{"compound": "ordered GaSe₀.₅S₀.₅", "space_group": "P2/m, No. 10", "method": "rev-vdW-DF2", "volume [Å³ per atom]": 23}
{"compound": "NbSi", "space_group": "Cmmm, No. 65", "method": "WC", "computed energy gap [eV]": 0.0}
{"compound": "YIrSi3", "space_group": "I4mm", "method": "HSE06 hybrid DFT", "computed energy gap [eV]": 0.0}
{"compound": "C₃H₂₀N₄Se₁₀", "space_group": "Fmm2, No. 42", "method": "DFT-LDA", "conduction-band effective mass [m0]": 1.06}
{"compound": "CsSrBi", "space_group": "P4/nmm", "system": "at 1 GPa", "method": "HSE06 hybrid DFT", "volume [Å³ per atom]": 48}
{"compound": "Au₂InBi", "space_group": "Pmmm, No. 47", "method": "DFT (PBEsol)", "D(E) averaged from about 0.2 eV below to about 0.2 eV above EF [states/eV per atom]": 0.424, "mean Fermi speed [10⁵ m/s]": 10.52}
{"compound": "CClF₃", "space_group": "Cmc2₁, No. 36", "system": "pressurized to 1.5 GPa", "method": "HSE06+D3", "remark": "doubtful: two programs disagree under rVV10", "volume [Å³ per atom]": 15}
{"compound": "MoNi₅Al₄", "space_group": "P4/mmm, No. 123", "system": "(001) plane strained biaxially by +1.5%", "method": "r2SCAN meta-GGA", "volume [Å³ per atom]": 12}
{"compound": "Zr₃Fe₂Au", "space_group": "P4/mmm, No. 123", "method": "DFT (PBEsol)", "a-axis lattice constant [Å]": 3.093, "c-axis lattice parameter [Å]": 10.41, "crystal density [g/cm³]": 9.711, "mean nearest-neighbour (NN) spacing [Å]": 2.748}
{"compound": "K₂SrPbSn₂O₇", "space_group": "P3, No. 143", "method": "DFT (PBEsol)", "ΔHf [eV per atom]": -1.7}
{"compound": "Rh3Ni2", "space_group": "R-3m", "method": "SevenNet-l3i5 (machine-learned potential)", "wavenumber of the lowest-lying optical phonon at the Brillouin zone centre (negative if imaginary) [cm⁻¹]": 64.40}
{"compound": "Sr₂SeI₂", "space_group": "R3̄m, No. 166", "method": "BEEF-vdW", "remark": "without LO-TO splitting", "top zone-centre optical mode [cm⁻¹]": 156}
{"compound": "Ba2CuFeO3S", "space_group": "P4/nmm", "system": "-1.2% biaxial strain in the (100) plane", "method": "mBEEF", "D(E) averaged from about 0.4 eV below to about 0.4 eV above EF [states/eV per atom]": 0.167, "DOS spin polarization near EF [%]": -29.39, "largest local spin magnetic moment μ_spin [μB]": 4.013}
{"compound": "Zr₂TiTaS₈", "space_group": "P3̄m1, No. 164", "method": "rev-vdW-DF2", "a-axis lattice constant [Å]": 3.515, "c-axis lattice parameter [Å]": 23.10, "crystal density [g/cm³]": 4.485, "mean nearest-neighbour (NN) spacing [Å]": 2.508}
{"compound": "MgZrN₂", "space_group": "I4₁/amd, No. 141", "method": "r2SCAN meta-GGA", "θD^el [K]": 766.1}
{"compound": "BaSrPt₂Ga₃", "space_group": "Cm, No. 8", "method": "DFT (PBEsol)", "D(E) averaged from about 0.2 eV below to about 0.2 eV above EF [states/eV per atom]": 0.467}
{"compound": "MgBeZn₂S₄", "space_group": "I4̄2m, No. 121", "method": "MACE-MPA-0 (machine-learned potential)", "bulk elastic modulus [GPa]": 71}
{"compound": "Ca₂Pd₃Ga", "space_group": "R3̄m, No. 166", "method": "SevenNet-l3i5 (machine-learned potential)", "volume [Å³ per atom]": 19}
{"compound": "Ti4AlGeC2", "space_group": "P-6m2", "method": "r2SCAN meta-GGA", "a-axis lattice constant [Å]": 3.072, "c-axis lattice parameter [Å]": 13.31, "crystal density [g/cm³]": 4.808, "mean nearest-neighbour (NN) spacing [Å]": 2.288}
{"compound": "UTcC₂", "space_group": "Pnma, No. 62", "system": "+3% shear, axes [001] and [100]", "method": "mBEEF", "D(E) averaged from about 0.4 eV below to about 0.4 eV above EF [states/eV per atom]": 1.219}
{"compound": "KAgO₂", "space_group": "C2/m, No. 12", "method": "MGGAC", "computed energy gap [eV]": 1.4}
{"compound": "NbW₂Mo₃Co₇", "space_group": "R3m, No. 160", "system": "ε_biax = -3.6% in the (0001) plane, all other strains zero", "method": "r2SCAN meta-GGA", "mean nearest-neighbour (NN) spacing [Å]": 2.438, "shortest Mo–X distance (X in the first shell) [Å]": 2.615, "distance from Mo to its farthest first-shell neighbor [Å]": 2.960}
{"compound": "BaRu₂AsP", "space_group": "I4mm, No. 107", "method": "rSCAN", "remark": "doubtful: it includes the strain energy of another functional's geometry", "ΔHf [eV per atom]": -0.9}
{"compound": "A15 Nb₃Pt", "space_group": "Pm3̄n, No. 223", "system": "(110) plane strained biaxially by -1%", "method": "HSE06 hybrid DFT", "D(E) averaged from about 0.2 eV below to about 0.2 eV above EF [states/eV per atom]": 0.942, "strain-induced change in total energy [meV/atom]": 3.854, "average in-plane stress (tensile positive) [GPa]": -3.614}